DFT results

With r2SCAN+rVV10 and r2SCAN, we obtain for Hf2Se3S3 [Pm] a main Raman peak position of 410 1/cm, a Raman peak area percent (strongest line) of 44, a Raman scattering efficiency of the most intense mode of 9300 ×10⁻⁹ per cm per sr, a total Raman scattering efficiency of 21000 ×10⁻⁹ per cm per sr and a mean ε<sub>∞</sub> of 7.69.
Calculations on CuAlGeS4 [I-4] with r2SCAN yield a main Raman peak position of 315 1/cm, a Raman peak area percent (strongest line) of 39, a Raman scattering efficiency of the most intense mode of 4900 ×10⁻⁹ per cm per sr, a total Raman scattering efficiency of 13000 ×10⁻⁹ per cm per sr and a mean ε<sub>∞</sub> of 6.53.
With r2SCAN, we obtain for Ca2InAlS5 [Cmc21] a main Raman peak position of 304 1/cm, a Raman peak area percent (strongest line) of 27, a Raman scattering efficiency of the most intense mode of 590 ×10⁻⁹ per cm per sr, a total Raman scattering efficiency of 2200 ×10⁻⁹ per cm per sr and a mean ε<sub>∞</sub> of 5.51.
With r2SCAN, we obtain for monoclinic TlBSe<sub>3</sub> [Cc] a main Raman peak position of 263 1/cm, a Raman peak area percent (strongest line) of 61, a Raman scattering efficiency of the most intense mode of 6300 ×10⁻⁹ per cm per sr, a total Raman scattering efficiency of 10000 ×10⁻⁹ per cm per sr and a mean ε<sub>∞</sub> of 7.19.
Calculations on rhombohedral Cu<sub>3</sub>VTe<sub>3</sub>Se [R3m] with r2SCAN yield a main Raman peak position of 183 1/cm, a Raman peak area percent (strongest line) of 58, a Raman scattering efficiency of the most intense mode of 15000 ×10⁻⁹ per cm per sr, a total Raman scattering efficiency of 26000 ×10⁻⁹ per cm per sr and a mean ε<sub>∞</sub> of 9.57.
Calculations on CdCN3H6I3 [Cc] with r2SCAN+rVV10 and r2SCAN yield a main Raman peak position of 114 1/cm, a Raman peak area percent (strongest line) of 16, a Raman scattering efficiency of the most intense mode of 210 ×10⁻⁹ per cm per sr, a total Raman scattering efficiency of 1300 ×10⁻⁹ per cm per sr and a mean ε<sub>∞</sub> of 3.37.
With r2SCAN, we obtain for cubic Bi<sub>12</sub>GeO<sub>20</sub> [I23] a main Raman peak position of 328 1/cm, a Raman peak area percent (strongest line) of 22, a Raman scattering efficiency of the most intense mode of 730 ×10⁻⁹ per cm per sr, a total Raman scattering efficiency of 3300 ×10⁻⁹ per cm per sr and a mean ε<sub>∞</sub> of 5.67.
Calculations on monoclinic SnGe<sub>3</sub>S<sub>4</sub> [Pm] with r2SCAN+rVV10 and r2SCAN yield a main Raman peak position of 213 1/cm, a Raman peak area percent (strongest line) of 15, a Raman scattering efficiency of the most intense mode of 6800 ×10⁻⁹ per cm per sr, a total Raman scattering efficiency of 47000 ×10⁻⁹ per cm per sr and a mean ε<sub>∞</sub> of 11.29.
Calculations on monoclinic Bi<sub>4</sub>V<sub>2</sub>O<sub>11</sub> [Cm] with r2SCAN yield a main Raman peak position of 937 1/cm, a Raman peak area percent (strongest line) of 9, a Raman scattering efficiency of the most intense mode of 240 ×10⁻⁹ per cm per sr, a total Raman scattering efficiency of 2600 ×10⁻⁹ per cm per sr and a mean ε<sub>∞</sub> of 5.14.
Calculations on cubic AgBi<sub>5</sub>S<sub>8</sub> [F-43m] with r2SCAN+rVV10 and r2SCAN yield a main Raman peak position of 261 1/cm, a Raman peak area percent (strongest line) of 26, a Raman scattering efficiency of the most intense mode of 8600 ×10⁻⁹ per cm per sr, a total Raman scattering efficiency of 33000 ×10⁻⁹ per cm per sr and a mean ε<sub>∞</sub> of 9.48.
With r2SCAN, we obtain for LaOS [Cmce] a main Raman peak position of 482 1/cm, a Raman peak area percent (strongest line) of 45, a Raman scattering efficiency of the most intense mode of 890 ×10⁻⁹ per cm per sr, a total Raman scattering efficiency of 2000 ×10⁻⁹ per cm per sr and a mean ε<sub>∞</sub> of 5.32.
With r2SCAN, we obtain for RbBeF3 [P212121] a main Raman peak position of 456 1/cm, a Raman peak area percent (strongest line) of 39, a Raman scattering efficiency of the most intense mode of 4.8 ×10⁻⁹ per cm per sr, a total Raman scattering efficiency of 12 ×10⁻⁹ per cm per sr and a mean ε<sub>∞</sub> of 1.85.
Calculations on triclinic AsTeSe<sub>2</sub> [P1] with r2SCAN+rVV10 and r2SCAN yield a main Raman peak position of 176 1/cm, a Raman peak area percent (strongest line) of 17, a Raman scattering efficiency of the most intense mode of 8200 ×10⁻⁹ per cm per sr, a total Raman scattering efficiency of 48000 ×10⁻⁹ per cm per sr and a mean ε<sub>∞</sub> of 8.11.
Calculations on orthorhombic SnBrCl [Pnma] with r2SCAN+rVV10 and r2SCAN yield a main Raman peak position of 90 1/cm, a Raman peak area percent (strongest line) of 30, a Raman scattering efficiency of the most intense mode of 1300 ×10⁻⁹ per cm per sr, a total Raman scattering efficiency of 4400 ×10⁻⁹ per cm per sr and a mean ε<sub>∞</sub> of 5.16.
Calculations on TiS [P-6m2] with r2SCAN yield a main Raman peak position of 377 1/cm.
With r2SCAN, we obtain for tetragonal Hf<sub>2</sub>ZrNi<sub>4</sub>Sb<sub>4</sub> [I-42m] a main Raman peak position of 215 1/cm, a Raman peak area percent (strongest line) of 38, a Raman scattering efficiency of the most intense mode of 3100 ×10⁻⁹ per cm per sr, a total Raman scattering efficiency of 8100 ×10⁻⁹ per cm per sr and a mean ε<sub>∞</sub> of 17.59.
With r2SCAN, we obtain for trigonal YBiO<sub>2</sub>S [P3m1] a main Raman peak position of 94 1/cm, a Raman peak area percent (strongest line) of 35, a Raman scattering efficiency of the most intense mode of 720 ×10⁻⁹ per cm per sr, a total Raman scattering efficiency of 2100 ×10⁻⁹ per cm per sr and a mean ε<sub>∞</sub> of 6.56.
Calculations on monoclinic NaCl·2H<sub>2</sub>O [P2<sub>1</sub>/c] with r2SCAN+rVV10 and r2SCAN yield a main Raman peak position of 3530 1/cm, a Raman peak area percent (strongest line) of 24, a Raman scattering efficiency of the most intense mode of 59 ×10⁻⁹ per cm per sr, a total Raman scattering efficiency of 250 ×10⁻⁹ per cm per sr and a mean ε<sub>∞</sub> of 2.21.
With r2SCAN, we obtain for hexagonal Zn<sub>2</sub>WMoN<sub>4</sub> [P-6m2] a main Raman peak position of 501 1/cm, a Raman peak area percent (strongest line) of 52, a Raman scattering efficiency of the most intense mode of 2400 ×10⁻⁹ per cm per sr, a total Raman scattering efficiency of 4700 ×10⁻⁹ per cm per sr and a mean ε<sub>∞</sub> of 12.74.
With r2SCAN, we obtain for triclinic ZnGa<sub>2</sub>Se<sub>3</sub>S [P1] a main Raman peak position of 166 1/cm, a Raman peak area percent (strongest line) of 34, a Raman scattering efficiency of the most intense mode of 1300 ×10⁻⁹ per cm per sr, a total Raman scattering efficiency of 3700 ×10⁻⁹ per cm per sr and a mean ε<sub>∞</sub> of 6.43.
With r2SCAN, we obtain for Na2Ca2(CO3)3 [Amm2] a main Raman peak position of 1102 1/cm, a Raman peak area percent (strongest line) of 20, a Raman scattering efficiency of the most intense mode of 17 ×10⁻⁹ per cm per sr, a total Raman scattering efficiency of 88 ×10⁻⁹ per cm per sr and a mean ε<sub>∞</sub> of 2.46.
Calculations on cubic AgSc<sub>5</sub>S<sub>8</sub> [F-43m] with r2SCAN yield a main Raman peak position of 374 1/cm, a Raman peak area percent (strongest line) of 28, a Raman scattering efficiency of the most intense mode of 1200 ×10⁻⁹ per cm per sr, a total Raman scattering efficiency of 4400 ×10⁻⁹ per cm per sr and a mean ε<sub>∞</sub> of 6.62.
With r2SCAN, we obtain for BaSbAsO6 [P312] a main Raman peak position of 700 1/cm, a Raman peak area percent (strongest line) of 76, a Raman scattering efficiency of the most intense mode of 220 ×10⁻⁹ per cm per sr, a total Raman scattering efficiency of 280 ×10⁻⁹ per cm per sr and a mean ε<sub>∞</sub> of 3.29.
With r2SCAN, we obtain for monoclinic YSnF<sub>7</sub> [P2<sub>1</sub>/c] a main Raman peak position of 634 1/cm, a Raman peak area percent (strongest line) of 41, a Raman scattering efficiency of the most intense mode of 32 ×10⁻⁹ per cm per sr, a total Raman scattering efficiency of 78 ×10⁻⁹ per cm per sr and a mean ε<sub>∞</sub> of 2.19.
Calculations on monoclinic yttrium orthoniobate with r2SCAN yield a main Raman peak position of 811 1/cm, a Raman peak area percent (strongest line) of 28, a Raman scattering efficiency of the most intense mode of 360 ×10⁻⁹ per cm per sr, a total Raman scattering efficiency of 1300 ×10⁻⁹ per cm per sr and a mean ε<sub>∞</sub> of 4.47.
With r2SCAN, we obtain for trigonal LaInTeO<sub>6</sub> [P312] a main Raman peak position of 699 1/cm, a Raman peak area percent (strongest line) of 54, a Raman scattering efficiency of the most intense mode of 220 ×10⁻⁹ per cm per sr, a total Raman scattering efficiency of 400 ×10⁻⁹ per cm per sr and a mean ε<sub>∞</sub> of 3.69.
Calculations on Cu2InBSe4 [I-4] with r2SCAN yield a main Raman peak position of 191 1/cm, a Raman peak area percent (strongest line) of 47, a Raman scattering efficiency of the most intense mode of 8900 ×10⁻⁹ per cm per sr, a total Raman scattering efficiency of 19000 ×10⁻⁹ per cm per sr and a mean ε<sub>∞</sub> of 9.33.
With r2SCAN, we obtain for MgSnO3 [R3c] a main Raman peak position of 459 1/cm, a Raman peak area percent (strongest line) of 27, a Raman scattering efficiency of the most intense mode of 44 ×10⁻⁹ per cm per sr, a total Raman scattering efficiency of 160 ×10⁻⁹ per cm per sr and a mean ε<sub>∞</sub> of 3.74.
With r2SCAN, we obtain for rhombohedral potassium metaniobate a main Raman peak position of 230 1/cm, a Raman peak area percent (strongest line) of 38, a Raman scattering efficiency of the most intense mode of 3400 ×10⁻⁹ per cm per sr, a total Raman scattering efficiency of 9000 ×10⁻⁹ per cm per sr and a mean ε<sub>∞</sub> of 4.87. In the lab, KNbO3 (Amm2) shows an electronic permittivity of 4.5 (single crystal, at 1060 nm, square of refractive index at 1.06 um).
Calculations on stumpflite (PtSb) with r2SCAN yield a main Raman peak position of 131 1/cm.
Calculations on tetragonal calcium wolframate [I4<sub>1</sub>/a] with r2SCAN yield a main Raman peak position of 920 1/cm, a Raman peak area percent (strongest line) of 38, a Raman scattering efficiency of the most intense mode of 340 ×10⁻⁹ per cm per sr, a total Raman scattering efficiency of 900 ×10⁻⁹ per cm per sr and a mean ε<sub>∞</sub> of 3.60. In the lab, it shows an electronic permittivity of 3.75 (scheelite, along c).
With r2SCAN, we obtain for La3MgAlS7 [P63] a main Raman peak position of 140 1/cm, a Raman peak area percent (strongest line) of 16, a Raman scattering efficiency of the most intense mode of 190 ×10⁻⁹ per cm per sr, a total Raman scattering efficiency of 1200 ×10⁻⁹ per cm per sr and a mean ε<sub>∞</sub> of 5.99.